{"formula": "Cs2Cu2ThS4", "sg": "C2/m", "case": "(20-1) surface", "xc": "r2SCAN meta-GGA", "surface energy [J/m²]": 0.29}
{"formula": "RaNbO3", "sg": "P63/mmc", "case": "(10-11) surface", "xc": "r²SCAN+rVV10", "surface energy [J/m²]": 1.34}